{"formula": "single Ni adatom on monolayer MoTe2", "xc": "r²SCAN+rVV10", "distance to the nearest Te atom (at the easiest hop's saddle) [Å]": 2.29, "height above the clean surface's outermost atom (at the easiest hop's saddle) [Å]": 1.08, "Bader charge (at the easiest hop's saddle) [e]": 0.05, "magnitude of its Hirshfeld spin moment (at the easiest hop's saddle) [μB]": 0.00}